Computed values

DFT-PBEsol run on Al₂GaIn₂N₅ in R3m, under uniaxial strain of -1% in the [1-100] direction (remark: doubtful) finished: static dielectric constant = 11.1
DFT (r2SCAN) run on PbSrSO₆ in P312 finished: static dielectric constant = 14.6